First-principles data

gas-phase reaction Ti(MeCp)(OEt)3 → Ti(MeCp)(OEt)2 + OEt
functional: a collision-limit estimate on CCSD(T)//PBE0-D3(BJ)
remark: not checked against measurements
upper limit of log10 k∞ (k∞ in s⁻¹) at 200 °C: -20.6
upper limit of log10 k∞ (k∞ in s⁻¹) at 300 °C: -13.3
upper limit of log10 k∞ (k∞ in s⁻¹) at 400 °C: -8.2

gas-phase reaction GaMe2(OPh) → GaMe2 + OPh
functional: a collision-limit estimate on ωB97M(2)//PBE0-D3(BJ)
remark: not checked against measurements
upper limit of log10 k∞ (k∞ in s⁻¹) at 200 °C: -19.6
upper limit of log10 k∞ (k∞ in s⁻¹) at 300 °C: -12.8
upper limit of log10 k∞ (k∞ in s⁻¹) at 400 °C: -8.0

gas-phase reaction Pt(dmamp)2 → Pt(dmamp) + dmamp, dmamp: 1-dimethylamino-2-methyl-2-propoxo
functional: a collision-limit estimate on ωB97M-V//PBE0-D3(BJ)
remark: not checked against measurements
upper limit of log10 k∞ (k∞ in s⁻¹) at 200 °C: -33.9
upper limit of log10 k∞ (k∞ in s⁻¹) at 300 °C: -23.9
upper limit of log10 k∞ (k∞ in s⁻¹) at 400 °C: -16.9

gas-phase reaction InBr3(NH3) → InBr3 + NH3
functional: a collision-limit estimate on ωB97M(2)//PBE0-D3(BJ)
remark: not checked against measurements
upper limit of log10 k∞ (k∞ in s⁻¹) at 200 °C: 4.5
upper limit of log10 k∞ (k∞ in s⁻¹) at 300 °C: 6.7
upper limit of log10 k∞ (k∞ in s⁻¹) at 400 °C: 8.2